DFT results

bare (110) face of tungsten, reaction HfCl4 → HfCl3* + Cl* at a full inhibitor layer of diethyl sulfide (bound by Et2S → C2H5S* + C2H5*; 2.7 per nm²), lateral cell area: 1.48 nm²; r2SCAN+rVV10; reacting Hf-Cl distance at the transition state: 3.33 Å; reacting Cl-W distance at the transition state: 2.60 Å
bare (0001) face of ruthenium, reaction HfCl4 → HfCl3* + Cl* at a full inhibitor layer of butanethiol (bound by BuSH → C4H9S* + ½ H2; 5.7 per nm²), lateral cell area: 1.57 nm²; r2SCAN+rVV10 (remark: the inhibitors move aside, over an unknown barrier); reacting Hf-Cl distance at the transition state: 3.31 Å; reacting Hf-Ru distance at the transition state: 2.52 Å; reacting Cl-Ru distance at the transition state: 2.74 Å